Simulation summary

| Formula | Case | Theory | Remark | Molecular adsorption energy (negative if bound) [eV] |
|---|---|---|---|---|
| amorphous SiO2 film surface with an areal OH density of 4.1/nm² | (1-ethyl-1,4-cyclohexadiene)(ethylbenzene)ruthenium adsorbed on a full inhibitor layer of acetic acid (bound by AcOH + OH* → C2H3O2* + H2O; 3.4 per nm²), less one molecule per cell,, 1.45 nm² cell | rev-vdW-DF2//r2SCAN+rVV10 | not checked against measurements; crowded by its periodic images; one patch of a glass that a learned potential made; the slab has a lower form | -0.75 |